{"formula": "Cl6Cs2KMo", "sg": "Fm-3m", "xc": "DFT (LDA)", "mh* (harmonic average over directions) [m_0]": 3.075, "largest local spin magnetic moment μ_spin [μ_B]": 2.338}
{"formula": "In4Nb2O16PV", "sg": "Imm2", "xc": "hybrid DFT (HSE06)", "formation energy [eV atom⁻¹]": -2.20}
{"formula": "PtAg2Cu3", "sg": "Pmmm", "xc": "r2SCAN+D3(BJ)", "D(E) averaged from about 0.4 eV below to about 0.4 eV above EF [states/eV per atom]": 0.321}
{"formula": "Al4Ca3Sn2", "sg": "P31m", "case": "neutral vacant Al site (VAl) (9-fold site), calculated in a cell of 54 atoms", "xc": "DFT (PBEsol)", "D(E) averaged from about 0.4 eV below to about 0.4 eV above EF [states/eV per atom]": 0.389}
{"formula": "GaAlNP", "sg": "Pmc21", "xc": "HISS", "theoretical energy band gap [eV]": 1.48}
{"formula": "C4CoNb3", "sg": "Pm-3m", "xc": "hybrid DFT (HSE06)", "incompressibility [GPa]": 305}
{"formula": "Al4Mg2Sr3", "sg": "C2/m", "xc": "hybrid DFT (HSE06)", "theoretical energy band gap [eV]": 0.00}
{"formula": "Sn4Sb3Te", "sg": "Cmmm", "case": "neutral Sb interstitial, 32-atom cell", "xc": "SG4", "D(E) averaged from about 0.4 eV below to about 0.4 eV above EF [states/eV per atom]": 0.449}